Computed values

Within GGA-PBE, CoCrIrPb (110) [F-43m] (slab thickness = 4.5 Å) (remark: doubtful) is found to have an average nearest-neighbor distance of 2.386 Å, a film thickness t from the outermost nuclear positions of 3.700 Å and a shortest interatomic contact of 2.171 Å.